Formula  Space group  Case  expt.  Method  Remark  Formation energy [eV per atom]
Fe2Co4SiGe3  Pmm2  -  -  PBEsol  -  -0.3
Ti4Rh2Pt2Cu3AgAl4  I-42m  -  -  PBEsol  -  -0.6
RhCu4Ag4  I4/mmm  -  -  r2SCAN+SOC  doubtful: it includes the strain energy of another functional's geometry  0.2
Ga6Te4SeS  Cm  nanosheet, thickness 1 layer  -  r2SCAN+D3(BJ)  -  -0.4
Cd3MgZn2Se5Te  Cm  -  -  AM05  doubtful: it includes the strain energy of another functional's geometry  -0.6
Al2PBi  I-42d  -  -  PET-MAD-S 1.6 (machine-learned potential)  -  -0.3
Tl2LiAgIBrCl2  Pmm2  -  -  BEEF-vdW  -  -1.1
Mg5Ag4Cu  P4/mmm  -  -  SG4  doubtful: it includes the strain energy of another functional's geometry  -0.2
AgBrCl  P21/m  -  -  r2SCAN+D3(BJ)  -  -0.5
Ti5WRu6  Immm  -  -  GAM  doubtful: it includes the strain energy of another functional's geometry  -0.5
Sc3InTi2Zn2N2  Fmmm  -  -  PET-OMat-S (machine-learned potential)  -  -0.7
ilmenite FeTiO3  R-3  -  formation enthalpy -297.9 kcal/mol (ilmenite, 298 K)  r2SCAN  -  -2.6
ordered Al0.5Ga1.5Te5  Cm  -  -  rev-vdW-DF2  -  -0.2
Pt4Cu5Ge  P-1  -  -  r2SCAN+rVV10+SOC  doubtful: it includes the strain energy of another functional's geometry  -0.2
ordered Sr0.8Ca0.2O  I4/m  -  -  HSE06  -  -2.8
Cd4ZnSe4S  P1  -  -  r2SCAN  -  -0.8
MgZn2HgTe4  I-4  -  -  LDA  doubtful: it includes the strain energy of another functional's geometry  -0.4
MgGe2I6  C2/m  nanosheet, thickness 1 layer  -  vdW-DF2  doubtful: it includes the strain energy of another functional's geometry  -0.9
Rb2LiCdF6  Fm-3m  -  -  MS0  -  -2.4
Zr10Ga3Bi3  P-62m  -  -  r2SCAN  -  -0.5
La2CoSi  R3m  -  -  HSE06  doubtful: it includes the strain energy of another functional's geometry  -0.4
Mg5Ta4  I4/mmm  -  -  PET-OMAD-S (machine-learned potential)  -  0.2
MgCd3Hg3S7  Cm  -  -  LDA  -  -0.7
MgCd2Hg2Te5  Imm2  -  -  r2SCAN+SOC  doubtful: it includes the strain energy of another functional's geometry  -0.5